formula; space group; theory; result
Ba3SiBr2; C2/m; r2SCAN+rVV10 shifted to the HSE06 gap; "na(589 nm) 2.13; RI at 589 nm (along b) 2.19; refractive index n for 589 nm light polarised normal to (001) 2.86"
La2MgNi3Sn4; P-4m2; r²SCAN; "mean Bader effective charge QB of La 1.50 e; mean Bader effective charge QB of Mg 1.51 e; mean Bader effective charge QB of Ni -0.65 e; mean Bader effective charge QB of Sn -0.64 e"
Li3Fe2(PO4)3; P21/c; r2SCAN+U; "m*_DOS (electrons) 29 m_e; conduction band effective density of states Nc at 300 K 4e+21 cm^-3; splitting between the lowest CB and the next like-spin CB 0.00 eV; hole effective mass 5.6 m_e; density of states effective mass of holes 4.5 m_e; 300 K effective density of valence-band states NV 2.4e+20 cm^-3"
Pb2Mn(HF2)F8; P-1; r2SCAN+U; net magnetization 0.0 μB/atom
LiAlCr4S8; F-43m; r²SCAN; electron band mass 1.10 m_e
NbFe4Co; F-43m; r²SCAN; "mean Bader effective charge QB of Nb 1.12 e; mean Bader effective charge QB of Fe -0.25 e; mean Bader effective charge QB of Co -0.11 e"
PdCuAuAl; F-43m; r²SCAN; Fermi-level density of states g(EF) in the presence of SOC 0.31 per eV per atom
ordered AgTe0.5SeS0.5; Cc; r2SCAN+rVV10; ΔEf -0.1 eV atom⁻¹
Sr4Fe3ReO12; Im-3m; r2SCAN+U; "EFG Vzz (Sr) 5.48 ×10²¹ V/m²; electric field gradient asymmetry η at the strontium nucleus 0.00; abs(CQ) for Sr 40.4 MHz; highest nuclear quadrupole resonance frequency of strontium 6.74 MHz; EFG Vzz (Fe) 10.0 ×10²¹ V/m²; electric field gradient asymmetry η at the iron nucleus 0.00"
Y2Ru5InSi2; P4/mbm; r²SCAN; "unscreened plasma frequency 3.16 eV; root-mean-square Fermi velocity 3.55 ×10⁵ m/s; figure of merit ρ0λ 20.0 ×10⁻¹⁶ Ω m²; minimum plasma frequency 2.19 eV; maximum plasma energy ħω_p 4.52 eV; ρ × λ (best axis) 10.8 ×10⁻¹⁶ Ω m²"
K2SrPbF8; P2/m; r²SCAN; "hole effective mass along c 2.1 m_e; hole effective mass along a* 18 m_e"
KNi2(SeO4)2(OH)·H2O; Cm; r2SCAN+U; atomic volume 11 Å³/atom